DFT results

Q: What does r²SCAN+rVV10 give for a Zn-for-Li substitution in AsCuLi2S4 (space group I-42m) (on 1 of 8 sublattice sites)?
A: The calculated widest gap near the Fermi level is 0.789 eV and the calculated gap between filled and empty levels is 0.000 eV.

Q: What does PBEsol give for a Si-for-N substitution in AsGa4NP2 (space group Cm) (on 1 of 4 sublattice sites)?
A: The substitution energy is 0.98 eV.